DFT results

amorphous In-Ga-Zn oxide (In:Ga:Zn = 2:1:2), O atom (neighbours Ga at 1.89 Å (which has 5 O), Ga at 1.92 Å (5 O), In at 2.17 Å (5 O)), defect-free, quenched sample 6, 1 eV broadening, energy scale calibrated to ZnO's measured peak by LAK with a full core hole on r2SCAN geometries (remark: such values missed their lab check; a learned potential made the glass) → oxygen K-edge photoabsorption onset (defined by σ reaching 0.25 Mb) 531.74 eV, normalized first moment of the O K-edge XAS spectrum over 528–548 eV 538.73 eV, position of the 1st of 3 absorption peaks at the O K edge 534.3 eV, O K-edge XAS peak position (peak 2 of 3) 539.7 eV, O K-edge absorption peak energy (3rd of 3 peaks) 546.5 eV
cubic aluminium arsenide (F-43m), recoiling Al atom, PKA coordinated by 4 As, 144-atom supercell, 0 K, recoil direction [-1 0.15 0.55], 46° from the direction to a bonded neighbor, impact parameter 1.1 Å with the As atom 4.6 Å ahead, single trajectory, PKA energy 29.7 eV by r2SCAN molecular dynamics → primary knock-on atom (PKA) kinetic energy Ek at a simulation time of 3.88 fs 28.30 eV, primary knock-on atom (PKA) kinetic energy Ek at a simulation time of 5.47 fs 27.10 eV, primary knock-on atom (PKA) kinetic energy Ek at a simulation time of 7.1 fs 25.75 eV, primary knock-on atom (PKA) kinetic energy Ek at a simulation time of 11.33 fs 23.59 eV, primary knock-on atom (PKA) kinetic energy Ek at a simulation time of 16.56 fs 22.60 eV, primary knock-on atom (PKA) kinetic energy Ek at a simulation time of 24.2 fs 12.37 eV
the aqueous cleavage of the Ge-H bond of Ge(SiH3)3-H (a cluster model of SiGe) by acid hydrolysis with H3O⁺, 3 further explicit waters, etchant at 1 mol/L, direct path with no adduct by ωB97M-V/SMD//B3LYP-D4 (remark: this method missed its lab check) → free energy of the pre-reaction complex with respect to the isolated reactants at 25 °C 34.8 kJ mol⁻¹, Gibbs energy of activation Δ‡G from separated reactants (germanium–oxygen bond formation, germanium–hydrogen bond cleavage and hydrogen transfer, T = 25 °C) 151.1 kJ mol⁻¹, G(product complex) − G(separated reactants) at 25 °C 43.8 kJ mol⁻¹
monoclinic ZrO2 (P21/c), Nb on Zr's site next to a vacancy of O, charge -2, spin 1/2, on the O site with 4 Zr at a mean 2.21 Å, about C1 symmetry, nucleus: O with 2 Zr at 1.99 to 2.08 Å and 1 Nb at 2.32 Å, 2.32 Å from the atom with the most spin by HSE → p-projected spin magnetization within the atom's PAW sphere 0.003 electrons
NH2/H-terminated GaN(10-10) (one NH2 on each top-layer Ga, one H on each top-layer N), C atom (in C2H3O2, which has no bond to the surface; bonded to 2 O and C) of reacted acetic acid (split into C2H3O2 (with no bond to the surface) and H (on N)), coverage 1.01 × 10¹⁴ cm⁻² by r2SCAN ΔSCF on r2SCAN+rVV10 geometries (remark: its lab check passed, but had no case like this; other products may be lower) → binding energy Eb of the carbon 1s level with respect to the vacuum level of the surface without adsorbates (calibrated to one measured line) 292.06 eV
a Si dangling bond (backed by three O) near the interface of SiO2 on Si(001), 3.1 Å into the amorphous SiO2 from interface 1, total charge 0, reaction: Si-H + H2O → Si-OH + H2 by r2SCAN+rVV10 (remark: one path at one site in one model; not checked against measurements) → EIS − [E(neutral passivated site) + E(H2O, gas)] -0.62 eV, energy at the top of the reaction barrier, taking the isolated uncharged passivated site plus H2O in vacuum as zero 1.06 eV, energy of the reaction end point, taking the isolated charge-neutral passivated site plus H2O(g) as zero -1.35 eV
SiO2 on fully strained Si0.5Ge0.5(001) (a∥ = a_Si), Si dangling bond (backed by two Si and one Ge, a centre of the Pb family) with added Cl near the interface, d_int = 0.9 Å (in Si0.5Ge0.5, from interface #1) by HISS (remark: one site in one model; shallow levels aren't counted; a lower structure may be missing) → equilibrium defect charge state across the full band gap of Si0.5Ge0.5 0.00 e
Ru_Co at the Si-terminated CoSi2(111)/Ta-terminated WC-type TaN(0001) coincidence interface, areal solute density 1/0.86 nm⁻², commensurate 7:12 surface cells, θ = 10.9°, ε(TaN) = -2.2%, -2.2% by RPBE (remark: the same calculation in r2SCAN missed its lab check; an idealized interface, with no sites tried inside the TaN; the conductor would break within itself first) → ΔW_sep per solute atom (Rice-Wang), solute on the TaN fracture surface, negative for embrittlement 1.40 eV
cubic scandium trialuminide (Pm-3m), randomly placed Sb atoms on Al sites, defect-to-lattice-site ratio 12.0:100, corresponding to 16% of the aluminum positions by GGA-PBEsol → density of states at the Fermi level 0.43 states/(eV atom)
CuCl(110), ligand transfer Cl* + BBr3 → Br* + BClBr2, which hands Br to a top Cu atom (originally bonded to 3 Cl), 1.60 nm² cell by rev-vdW-DF2//r2SCAN+rVV10 (remark: not checked against measurements; includes a rearrangement after desorption; the ligand ends on another atom; the whole slab distorted, so it may not be the real surface) → ΔE_des of the gaseous product -0.08 eV
amorphous In-Ga-Zn oxide (In:Ga:Zn = 1:3:2), Ga atom (bonded to 4 O at 1.82 to 1.92 Å), defect-free, quenched sample 8 by LAK on r2SCAN geometries (remark: such values missed their lab check; a learned potential made the glass) → nuclear quadrupole coupling constant C_Q of ⁷¹Ga 20.7 MHz
α-cristobalite SiO2(101) surface with 4.9 single silanol groups/nm², reaction O-Ta(NMe2)4* + H2 → O-TaH(NMe2)3* + HNMe2 (co-reactant's ligand exchange; following O-H* + Ta(NMe2)5 → O-Ta(NMe2)4* + HNMe2; the grafted Ta is bonded to one O of the surface), 1.63 nm² supercell by transition-state theory on rev-vdW-DF2//r2SCAN+rVV10 (remark: r2SCAN+rVV10 missed its lab check on barriers) → log10 of the number of barrier crossings per second per free site from the gas at 1 Torr and 100 °C -9.2, log10 of the number of barrier crossings per second per free site from the gas at 1 Torr and 200 °C -6.5, log10 of the number of barrier crossings per second per free site from the gas at 1 Torr and 300 °C -4.7, log10 of the number of barrier crossings per second per free site from the gas at 1 Torr and 400 °C -3.5
wurtzite GaN with 4.17% Li and 8.33% Si on the cation sublattice, fully relaxed, one Ga42Si4Li2N48 SQS, lowest unconstrained polarization switching pathway found for 48 f.u. by LDA (remark: not checked against measurements) → ferroelectric switching barrier 109.9 meV per formula unit
a-In-Ga-O (cation ratio In:Ga = 1:5), O atom (bonded to 1 In and 2 Ga; 3.61 Å from the defect) at an O vacancy with two H 3.9 and 4.1 Å away (charge 0; as two H on metals; the missing O was bonded to 3 Ga; the metals nearest to the vacant site are Ga at 2.1 Å, Ga at 2.1 Å, Ga at 2.8 Å, Ga at 2.9 Å and Ga at 2.9 Å) by HSE06 on r2SCAN geometries (remark: such values missed their lab check; a learned potential made the glass; includes a lasting rearrangement of the glass) → ¹⁷O quadrupolar coupling constant C_Q 4.94 MHz
rearranged fluorinated (0001) surface of hexagonal La2O3, with F, after uptake of 5.0 HF per nm², 1.20 nm² surface cell by r2SCAN+rVV10 (remark: a rebuilt layer, which a real surface needn't reach) → no. of broken back bonds (whole cell) 12
a-In-Ga-O (cation ratio In:Ga = 2:1), Ga atom (bonded to 4 O at 1.84 to 1.87 Å), defect-free, melt-quenched sample 3 by r2SCAN with semicore states (remark: such values missed their lab check; a learned potential made the glass) → nuclear quadrupole coupling constant C_Q of ⁷¹Ga 19.6 MHz
otherwise clean Si0.5Ge0.5(001)-(2×1) strained to the Si lattice constant (−2.0%), reaction CH2* → CH* + H* (decomposition of an adsorbed fragment; the group's H moves to a surface Ge atom that is bonded to its site) bridging neighbouring atoms of two dimers in one row (Si and Si), 2.36 nm² surface cell by r2SCAN+rVV10 (remark: this method missed its lab check on barriers; a state with two lone dangling bonds may have a lower, spin-polarized form; one random arrangement of the alloy; other bonds change too; the path was followed in a higher electronic state) → barrier height 2.27 eV
cubic Ga7AlAs8 (F-43m), F substitutional on As (F(As)), ordered alloy, 16e site, 1 Al + 3 Ga neighbours at a mean 2.45 Å by DD-RSH-CAM (remark: a further charge may be stable) → highest stable defect charge state 2 e, lowest stable net charge 0.00 e
cleavage of the Si–C bond in Si(CH3)(OH)2-CH3, a molecular model of low-k organosilicate glass, by aqueous HF, 3 explicit H2O added, c(etchant) = 1 mol/L, alternative path other than the lowest found, dissociative by ωB97M-V/C-PCM//B3LYP-D4 (remark: this method missed its lab check; rough, as a constrained structure stands in for a saddle) → overall free-energy barrier ΔG‡ (25 °C, largest climb from the reactants or any earlier minimum) 170.0 kJ mol⁻¹
α-quartz GeO2 (P3121), Pt migration by the interstitial mechanism, path: the lowest for long-range travel along one line, charge 0 by GGA-PBEsol (remark: not checked against measurements) → migration barrier Em 0.72 eV
glassy InGaZnO4, reaction In-O + H2 → In-H + H-O of one molecule with one In-O bond, one typical site: 2.19 Å bond, attacked In with 6 O neighbors, leaving O with 4 In neighbors, angles to the bond 108°, 112° and 139° by rev-vdW-DF2 on r2SCAN+rVV10 geometries (remark: the same calculation in r2SCAN+rVV10 missed its lab check on reaction energies; a learned potential made the glass; other bonds change too; the search is unsure in glasses with a metal; reducing the cations instead may be far more favourable) → energy of reaction from the separated gas molecule and glass, negative when energetically favored 1.33 eV
a-Ga-Zn-O (cation ratio Ga:Zn = 5:1), Ga atom (bonded to 4 O at 1.77 to 1.88 Å), defect-free, melt-quenched sample 7 by r2SCAN with semicore states (remark: such values missed their lab check; a learned potential made the glass) → nuclear quadrupole coupling constant C_Q of ⁷¹Ga -23.0 MHz
gas-phase reaction Si(CH3)3(OCH3) + SiCl(OSiH3)3 → SiCl(CH3)3 + Si(OCH3)(OSiH3)3, second reactant: a molecular model of a chloride; surface modeled: silica by ωB97X-D3(BJ) → Si-Cl distance (new bond, first product) 2.08 angstrom, BO_Mayer(Si–Cl) of the new bond in product 1 1.09, Si Hirshfeld charge (first product) 0.39 e, Si-O distance (new bond, second product) 1.62 angstrom, Mayer bond index for the Si-O bond formed in the second product 1.24, Hirshfeld partial charge on Si at the reaction center of the second product 0.60 e
monoclinic hafnium(IV) oxide (P21/c), La substitutional on Hf neighboring a Nb substitutional on Hf (La(Hf)–Nb(Hf)), ground-state configuration in each charge state by HSE (remark: the supercell may bias an open shell's anisotropy; not checked against measurements) → lowest principal value of the force dipole tensor at defect charge q = +1, Fermi level at the top of the valence band (positive when it dilates the crystal) 7.2 eV, middle eigenvalue of the elastic dipole tensor, charge state +1, EF at the valence band maximum (positive for lattice expansion) 17.1 eV, P1 in the +1 charge state for EF = Ev (elastic dipole principal values ordered P1 ≥ P2 ≥ P3, positive for dilatation of the crystal) 22.7 eV